DFT results

compound  space group  case  functional  result
hexagonal SrGaGe  P63/mmc, #194  -  G₀W₀@r2SCAN  lifetime of electrons at 2 eV by G0W0 6.7 fs; inelastic mean free path of electrons at 2 eV by G0W0 4.0 nm; inelastic mean free path of electrons at 5 eV by G0W0 1.0 nm; lifetime of holes at 2 eV by G0W0 6.9 fs; inelastic mean free path of holes at 2 eV by G0W0 2.74 nm
monoclinic Ba2IrAu  P21/m, #11  -  G₀W₀@r2SCAN  lifetime of electrons at 2 eV by G0W0 3.3 fs; inelastic mean free path of electrons at 2 eV by G0W0 0.9 nm; inelastic mean free path of electrons at 5 eV by G0W0 0.4 nm; lifetime of holes at 2 eV by G0W0 5.0 fs; inelastic mean free path of holes at 2 eV by G0W0 1.0 nm
Y2Cu2Sn  P4/mbm  start: r²SCAN  G₀W₀@r2SCAN  lifetime of electrons at 2 eV by G0W0 5.8 fs; inelastic mean free path of electrons at 2 eV by G0W0 1.57 nm; lifetime of holes at 2 eV by G0W0 5.5 fs; inelastic mean free path of holes at 2 eV by G0W0 2.6 nm; inelastic mean free path of electrons at 5 eV by G0W0 0.4 nm
TiO  Fm-3m  start: r²SCAN  G₀W₀@r2SCAN  lifetime of electrons at 2 eV by G0W0 2.5 fs; inelastic mean free path of electrons at 2 eV by G0W0 0.8 nm; lifetime of holes at 2 eV by G0W0 2.8 fs; inelastic mean free path of holes at 2 eV by G0W0 2.1 nm; inelastic mean free path of electrons at 5 eV by G0W0 0.5 nm
L11 NiCu  R-3m  -  G₀W₀@r2SCAN  lifetime of electrons at 2 eV by G0W0 6.2 fs; inelastic mean free path of electrons at 2 eV by G0W0 7.1 nm; inelastic mean free path of electrons at 5 eV by G0W0 2.2 nm; lifetime of holes at 2 eV by G0W0 2.1 fs; inelastic mean free path of holes at 2 eV by G0W0 0.3 nm
orthorhombic V4AlSn  Cmmm, #65  -  G₀W₀@r2SCAN  lifetime of electrons at 2 eV by G0W0 5.9 fs; inelastic mean free path of electrons at 2 eV by G0W0 1.38 nm; inelastic mean free path of electrons at 5 eV by G0W0 0.7 nm; lifetime of holes at 2 eV by G0W0 3.1 fs; inelastic mean free path of holes at 2 eV by G0W0 0.8 nm
D8m pentamolybdenum trisilicide  -  -  G₀W₀@r2SCAN  lifetime of electrons at 2 eV by G0W0 5.9 fs; inelastic mean free path of electrons at 2 eV by G0W0 1.6 nm; inelastic mean free path of electrons at 5 eV by G0W0 0.6 nm; lifetime of holes at 2 eV by G0W0 7.5 fs; inelastic mean free path of holes at 2 eV by G0W0 1.7 nm
rhombohedral Y2PdSe  R-3m, #166  -  G₀W₀@r2SCAN  lifetime of electrons at 2 eV by G0W0 4.1 fs; inelastic mean free path of electrons at 2 eV by G0W0 1.3 nm; inelastic mean free path of electrons at 5 eV by G0W0 0.7 nm; lifetime of holes at 2 eV by G0W0 4.6 fs; inelastic mean free path of holes at 2 eV by G0W0 1.5 nm
hcp Ru  P63/mmc  -  G₀W₀@r2SCAN  lifetime of electrons at 2 eV by G0W0 5.8 fs; inelastic mean free path of electrons at 2 eV by G0W0 2.5 nm; inelastic mean free path of electrons at 5 eV by G0W0 2.1 nm; lifetime of holes at 2 eV by G0W0 7.7 fs; inelastic mean free path of holes at 2 eV by G0W0 3.3 nm
orthorhombic W2Si  Fddd, #70  -  G₀W₀@r2SCAN  lifetime of electrons at 2 eV by G0W0 7.6 fs; inelastic mean free path of electrons at 2 eV by G0W0 2.1 nm; inelastic mean free path of electrons at 5 eV by G0W0 0.7 nm; lifetime of holes at 2 eV by G0W0 7.7 fs; inelastic mean free path of holes at 2 eV by G0W0 2.7 nm
hexagonal Hf4AlC3  P63/mmc, #194  -  G₀W₀@r2SCAN  lifetime of electrons at 2 eV by G0W0 11.4 fs; inelastic mean free path of electrons at 2 eV by G0W0 5.3 nm; inelastic mean free path of electrons at 5 eV by G0W0 1.3 nm; lifetime of holes at 2 eV by G0W0 12.9 fs; inelastic mean free path of holes at 2 eV by G0W0 5.2 nm
cubic CuAl  Pm-3m, #221  -  G₀W₀@r2SCAN  lifetime of electrons at 2 eV by G0W0 11.5 fs; inelastic mean free path of electrons at 2 eV by G0W0 17.8 nm; inelastic mean free path of electrons at 5 eV by G0W0 4.4 nm; lifetime of holes at 2 eV by G0W0 16.8 fs; inelastic mean free path of holes at 2 eV by G0W0 17.8 nm
orthorhombic LuNiGa2  Cmcm, #63  -  G₀W₀@r2SCAN  lifetime of electrons at 2 eV by G0W0 9.8 fs; inelastic mean free path of electrons at 2 eV by G0W0 4.0 nm; inelastic mean free path of electrons at 5 eV by G0W0 1.1 nm; lifetime of holes at 2 eV by G0W0 6.6 fs; inelastic mean free path of holes at 2 eV by G0W0 0.8 nm
MgAgSb  F-43m  -  G₀W₀@r2SCAN  lifetime of electrons at 2 eV by G0W0 11.0 fs; inelastic mean free path of electrons at 2 eV by G0W0 9.2 nm; inelastic mean free path of electrons at 5 eV by G0W0 3.0 nm; lifetime of holes at 2 eV by G0W0 9.7 fs; inelastic mean free path of holes at 2 eV by G0W0 8.3 nm
rhombohedral Ta3Te2  R32, #155  -  G₀W₀@r2SCAN  lifetime of electrons at 2 eV by G0W0 3.6 fs; inelastic mean free path of electrons at 2 eV by G0W0 1.08 nm; inelastic mean free path of electrons at 5 eV by G0W0 0.4 nm; lifetime of holes at 2 eV by G0W0 2.4 fs; inelastic mean free path of holes at 2 eV by G0W0 0.4 nm
rhombohedral Ti4Rh3  R-3, #148  -  G₀W₀@r2SCAN  lifetime of electrons at 2 eV by G0W0 2.35 fs; inelastic mean free path of electrons at 2 eV by G0W0 0.6 nm; inelastic mean free path of electrons at 5 eV by G0W0 0.6 nm; lifetime of holes at 2 eV by G0W0 6.4 fs; inelastic mean free path of holes at 2 eV by G0W0 2.1 nm